{"compound": "CaZr4O9", "space_group": "C2/m", "method": "r²SCAN", "bulk modulus [GPa]": 154}
{"compound": "Y6MnBi2", "space_group": "P-62m", "method": "r²SCAN+rVV10", "ΔE_f [eV atom⁻¹]": -0.59}